First-principles data

r²SCAN+rVV10 predicts that the (010) surface of α-MoO3 with 10.8 HBr per nm² adsorbed on the clean surface (surface area of 1.29 nm² per cell) (remark: a rebuilt layer, which a real surface needn't reach; from a provisional projection; the slab may be too thin) has an initial-state average ICOHP of the back bonds to Mo left unbroken, for surface O that gains 1 added H neighbors of -5.22 eV and a mean ICOHP per intact O–Mo back bond in the modified surface, surface O carrying 1 added H of -4.94 eV.